Calculated properties

HSE06 gives Zn on Al's site next to Zn on Al's site in alpha-Al2O3 (space group R-3c) (charge -1, spin 1/2, about C1 symmetry, nucleus: O with 2 Al at 1.86 to 1.96 Å and 2 Zn at 1.96 to 2.08 Å, with the most spin) (remark: HSE06, which gave the structure, may spread the hole too far) an isotropic ¹⁷O hyperfine coupling a of -33.0 MHz, an axial ¹⁷O hyperfine coupling b (A∥ = a + 2b) of -79.1 MHz, a quadrupole coupling eQVzz/h of ¹⁷O of -10.3 MHz, a field-gradient asymmetry η of 0.42, a net spin on the atom (in its Voronoi cell) of 0.479 electrons and a net s spin on the atom (in its PAW sphere) of 0.008 electrons.
r2SCAN on HSE06 geometries gives Ag on Hf's site in monoclinic HfO2 (space group P21/c) (charge 0, spin 1/2, about C1 symmetry, nucleus: O with 2 Hf at 2.07 to 2.10 Å and 1 O at 2.36 Å, with the most spin) (remark: in a test radical the isotropic part was over 25% off the all-electron value) an isotropic ¹⁷O hyperfine coupling a of -88.2 MHz and an axial ¹⁷O hyperfine coupling b (A∥ = a + 2b) of -111 MHz.